Crystal & Space group & Case & Functional & Result \\
\hline
MnPtCoAl & F-43m & - & r2SCAN+rVV10 & DOS within ~0.2 eV of E$_F$ 0.208 states/eV per atom; avg. Fermi velocity v$_F$ 7.911 10⁵ m/s; spin polarization near E$_F$ 75.85 %; maximum atom-resolved spin moment 3.628 μ_B \\
Sr3SiO & Pnma & +6.75% shear strain between [010] and [001] & PBEsol & strain-induced change in total energy 12.25 meV per atom; shearing stress (τ) 2.297 GPa \\